Computed values

borosilicate glass (BSG) with 4 B atoms per 15 Si atoms (Si30B8O72 cell), reaction B-O + NH3 → B-NH2 + H-O of one molecule with one B-O bond, prior to reaction, with the molecule alongside one representative 1.36 Å bond between the attacked B, bound to 3 O, and the leaving O, bridging 1 B and 1 Si at 143°; r²SCAN+rVV10 (remark: the glass is a bond-switching model); Bader charge of the attacked B 2.43 e; Bader charge of the leaving O -1.64 e; Bader charge of the molecule's N -1.37 e; Bader charge of the transferred H 0.47 e